Simulation summary

We ran DFT-PBEsol on InGa2As2Sb (P3m1) and found that its formation energy is -0.2 eV/atom. When a neutral Ru vacancy defect in B20 RuSi (supercell of 32 atoms) is calculated with DFT (LDA), the mean outward shift of the defect site's first shell of neighbours is -0.066 Å and the largest shift of a host atom is 0.163 Å. We ran GFN1-xTB (tight binding) on As incorporated on the Ge sublattice in rhombohedral ordered Ge0.25Si0.75 (No. 148) (substituted fraction x = 1/8) and found that its density of states within about 0.4 eV of the Fermi level is 0.227 states/eV per atom. When the (110) surface plane of L10 CoPt (No. 123) (7.5 Å thin film) is calculated with MEAM (force field), the surface energy is 2.4 J/m2.